Calculated properties

1. thermal ALD of Ru on Ru(10-11) from Ru(C6H6)(chd), then HCOOH, doses: 10 Pa for 2 s then 100 Pa for 10 s, with 5 s purges, chd: 1,3-cyclohexadiene: a mean-field microkinetic model on r2SCAN+rVV10//rev-vdW-DF2 (worse than guessing on published processes) (remark: this model missed its lab check; the model has no sink for the precursor's carbon, so any that stays limits growth; no growth of Ru, with solid C favoured; that may be false, as this functional puts deposition too far uphill; a gap in growth may be false, as a full layer can jam in the model) net Ru atom uptake per ALD cycle at 200 °C 0.00 atoms/nm²
2. thermal ALD of RuSi on Ru/Si-terminated CsCl-type RuSi(110) from RuH2(PF3)4, then Si3H8, doses: 10 Pa for 2 s then 100 Pa for 10 s, with 5 s purges: a mean-field microkinetic model on r2SCAN+rVV10//rev-vdW-DF2 (worse than guessing on published processes) (remark: this model missed its lab check; growth from the precursor alone may be false; unlimited, CVD-like growth from an endless supply of gas, off the film's composition; not yet steady) net Ru atom uptake per ALD cycle at 300 °C 1.3 atoms/nm², net Si atom uptake per ALD cycle at 300 °C 1.9 atoms/nm²